Computed values

CuNiCrF6 (space group P321)
functional: PBE+U
net magnetic moment: 0.56 μB/atom